Ti6Ga2O (space group Fm-3m) by derived from HSE06, and from the study of doping limits (r2SCAN, against HSE06's band edges) => doping-limit window width 0.96 eV
AlSi23C23N (space group Cm) by derived from HSE06, and from the study of doping limits (r2SCAN, against HSE06's band edges) => doping-limit window width 1.26 eV
CuMg14AlO16 (space group Pmmm) by derived from HSE06, and from the study of doping limits (r2SCAN, against HSE06's band edges) => doping-limit window width -1.26 eV
ZnTiN2 (space group P3m1) by derived from HSE06, and from the study of doping limits (r2SCAN+rVV10, against HSE06's band edges) => doping-limit window width 0.61 eV
LiAgZnGeO4 (space group Pc) by derived from HSE06, and from the study of doping limits (r2SCAN, against HSE06's band edges) => doping-limit window width 0.95 eV
AgScSCl2 (space group P21/m) by derived from HSE06, and from the study of doping limits (r2SCAN+rVV10, against HSE06's band edges) => doping-limit window width 0.83 eV
Li2MgSnSe4 (space group P2/m) by derived from HSE06, and from the study of doping limits (r2SCAN+rVV10, against HSE06's band edges) => doping-limit window width 0.17 eV
YSiTe3 (space group P-1) by derived from HSE06, and from the study of doping limits (r2SCAN+rVV10, against HSE06's band edges) => doping-limit window width 1.91 eV